First-principles data

RuIrCo (space group Imm2) (-2.4% axial strain along [001] at fixed cross-section) was studied in PET-OMat-S (machine-learned potential), where its strain energy equals 12.94 meV per atom and its longitudinal stress in uniaxial tension (+) or compression (−) equals -14.04 GPa.

Li2Sr6SbAsO12 (space group R-3) (+1.6% (11-20) biaxial strain, out-of-plane dimension fixed) was studied in DFT (r2SCAN), where its strain energy equals 4.991 meV per atom and its mean in-plane stress σ_∥ (positive = tensile) equals 3.527 GPa.

Within vdW-DF, Ba2CaWO6 (space group I4/m) (-4.5% biaxial strain parallel to (110)) is found to have a strain energy of 53.38 meV per atom and a mean in-plane stress σ_∥ (positive = tensile) of -13.08 GPa.

ordered W0.125Mo0.875 (space group P2/m) (-2.4% biaxial strain parallel to (100)) was studied in PET-MAD-S 1.6 (machine-learned potential), where its strain energy equals 19.81 meV per atom and its mean in-plane stress σ_∥ (positive = tensile) equals -8.115 GPa.